polar orthorhombic Hf0.5Zr0.5O2 (space group 29) with cation-site Mg at 3.12% and compensating O vacancies on 1.56% of the O sublattice, film orientation (111), biaxial strain -1%, one Zr16Hf15MgO63 SQS, switching path: uniform, via Pbcm, oxygen through the cation planes by r²SCAN+rVV10 (remark: this method missed its lab check; real films switch at far lower fields) => intrinsic coercive field from max. dE/dP along the path, forward switching 15.2 MV/cm, theoretical intrinsic coercivity from the steepest slope of the polarization-reversal path, backward 15.4 MV/cm
Y,Ta-codoped polar orthorhombic ZrO2 (Pca2₁) with 6.25% Y and 6.25% Ta on the cation sites, (001) film with ε_xx = ε_yy = 0% in the film plane, one Zr28Y2Ta2O64 SQS supercell, homogeneous reversal, former spacer layers carrying the polarization afterwards and former polar layers acting as spacers by LDA (remark: the same calculation in r2SCAN+rVV10 missed its lab check; real films switch at far lower fields) => intrinsic coercive field from max. dE/dP along the path, forward switching 9.2 MV/cm, theoretical intrinsic coercivity from the steepest slope of the polarization-reversal path, backward 9.8 MV/cm
polar orthorhombic ZrO2 (space group 29) with cation-site Sc at 6.25% and compensating O vacancies on 1.56% of the O sublattice, +1% biaxially strained (111) film, disorder represented by a single Zr30Sc2O63 SQS, concerted polarization flip along the tetragonal pathway by r2SCAN (remark: the same calculation in r2SCAN+rVV10 missed its lab check; real films switch at far lower fields) => intrinsic coercive field from max. dE/dP along the path, forward switching 7.6 MV/cm, theoretical intrinsic coercivity from the steepest slope of the polarization-reversal path, backward 7.1 MV/cm
polar orthorhombic (Pca21) Hf0.75Zr0.25O2 with uncompensated vacancies on 1.56% of the O sites, stress-free, one quasi-random Hf24Zr8O63 cell, uniform polarization reversal with oxygen crossing the cation planes, through Pbcm by PBEsol (remark: the same calculation in r2SCAN+rVV10 missed its lab check; real films switch at far lower fields) => intrinsic coercive field from max. dE/dP along the path, forward switching 16.9 MV/cm, theoretical intrinsic coercivity from the steepest slope of the polarization-reversal path, backward 17.2 MV/cm
polar orthorhombic (Pca21) ZrO2 with Ba on 3.12% of the cation sites and compensating vacancies on 1.56% of the O sites, (111) film at -3% biaxial strain, one quasi-random Zr31BaO63 cell, uniform polarization reversal with oxygen crossing the cation planes, through Pbcm by r²SCAN+rVV10 (remark: this method missed its lab check; real films switch at far lower fields) => intrinsic coercive field from max. dE/dP along the path, forward switching 12.4 MV/cm, theoretical intrinsic coercivity from the steepest slope of the polarization-reversal path, backward 14.4 MV/cm
polar orthorhombic HfO2 (space group 29) with cation-site In at 18.8% and compensating O vacancies on 4.69% of the O sublattice, zero stress, single Hf26In6O61 SQS cell, homogeneous polarization switching with polar and spacer layers interchanged by PBEsol (remark: the same calculation in r2SCAN+rVV10 missed its lab check; real films switch at far lower fields) => intrinsic coercive field from max. dE/dP along the path, forward switching 6.6 MV/cm, theoretical intrinsic coercivity from the steepest slope of the polarization-reversal path, backward 3.8 MV/cm
wurtzite GaN doped with 16.7% Gd on the cation sites, uniform switching path through layered-hexagonal, (0001) film, ε_biax = -2%, one quasirandom Ga40Gd8N48 cell by PBEsol (remark: the same calculation in r2SCAN+rVV10 missed its lab check; real films switch at far lower fields) => intrinsic coercive field from max. dE/dP along the path, forward switching 44.5 MV/cm, theoretical intrinsic coercivity from the steepest slope of the polarization-reversal path, backward 43.4 MV/cm
Gd,Nb-codoped polar orthorhombic HfO2 (Pca2₁) with 3.12% Gd and 3.12% Nb on the cation sites, zero stress, single Hf30GdNbO64 SQS cell, homogeneous polarization switching with polar and spacer layers interchanged by r2SCAN (remark: the same calculation in r2SCAN+rVV10 missed its lab check; another path to the same state is lower; real films switch at far lower fields) => intrinsic coercive field from max. dE/dP along the path, forward switching 16.4 MV/cm, theoretical intrinsic coercivity from the steepest slope of the polarization-reversal path, backward 14.8 MV/cm